Calculated properties

parallel bilayer of SnS2 on H-MoTe2 midway between AbA BcA and AbA CaB stacking, anion positions in capital letters, lowest plane first, strained to remove the lattice mismatch
functional: LDA
remark: not checked against measurements; rough, as the gap is nearly or fully closed
E − E(AbA BcA): 43.01 meV per unit cell
interlayer gap Δz between the interfacial atomic planes: 3.190 Å
potential step (top vacuum minus bottom vacuum): -173.7 mV

a parallel bilayer of CdI2-type ZnCl2 on H-MoTe2 with its upper layer shifted 1/6 of the cell's long diagonal from AbA AbC stacking, sites lettered from the bottom, anions in capitals, strained to a common lattice, AbA BcA is at 1/3
functional: r²SCAN+rVV10
remark: not checked against measurements
E − E(AbA BcA): 34.15 meV per unit cell
interlayer gap Δz between the interfacial atomic planes: 3.736 Å
potential step (top vacuum minus bottom vacuum): 96.5 mV

bilayer of PtSSe (S-Pt-Se from the bottom) on H-MoTe2 midway between AbA BcA and AbA CaB stacking, anion positions in capital letters, lowest plane first, strained to remove the lattice mismatch
functional: optB86b-vdW
remark: not checked against measurements; sensitive to the choice of valence shells
E − E(AbA BcA): 39.55 meV per unit cell
interlayer gap Δz between the interfacial atomic planes: 3.184 Å

parallel bilayer of PtS2 on H-MoTe2 in AbA AbC stacking, anion positions in capital letters, lowest plane first, strained to remove the lattice mismatch
functional: HSE06-D3(BJ) on r²SCAN+rVV10 geometries
remark: not checked against measurements; sensitive to the layer spacing, which this method didn't relax
E − E(AbA BcA): 197.48 meV per unit cell

parallel bilayer of MgCl2 on H-MoTe2 in AbA CaB stacking, anion positions in capital letters, lowest plane first, strained to remove the lattice mismatch
functional: HSE06-D3(BJ) on r²SCAN+rVV10 geometries
remark: not checked against measurements; sensitive to the layer spacing, which this method didn't relax
E − E(AbA BcA): 9.54 meV per unit cell